Calculated properties

Q: What does r2SCAN give for Pd diffusing by the vacancy mechanism in AlRh in Pm-3m (Al-site substitutional–vacancy pair, vacancy also on the Al site)?
A: The Bader charge on Pd in the most stable configuration is -0.39 e, the magnetic moment of Pd in the lowest-energy state is 0 μ_B, the ΔV_rel (ground state) is -3.0 Å3, the shortest Pd–Rh interatomic distance in the most stable configuration is 2.66 Å and the shortest Pd–Al interatomic distance in the most stable configuration is 2.90 Å.

Q: What does HSE06 give for a Ga vacancy near the interface of Al2O3 on Ga-terminated GaAs(001) (0.8 Å into the GaAs from interface 1, the upper cation-terminated (001) face of GaAs against Al2O3, at a site bonded to 2 As + 2 O) (remark: one site in one model; this method missed its lab check)?
A: The isotropic 75As hyperfine parameter at the most spin-polarized atom in charge state -2 is 153.4 MHz.